First-principles data

compound	space group	case	method	directionally averaged hole effective mass (harmonic mean) [mₑ]
TiSiC2	Cm	at 3 GPa	DFT (PBE)	0.831